CCO on the (110) surface of molybdenum precovered with 10.7 oxygen atoms per nm², slab area 1.12 × 10⁻¹⁴ cm² per cell
functional: rev-vdW-DF2
remark: the layer has a lower arrangement that the search missed
shortest bond from adsorbate C to surface Mo: 2.15 Å
C-C bond length within the adsorbate: 1.33 Å
C-O bond length within the adsorbate: 1.16 Å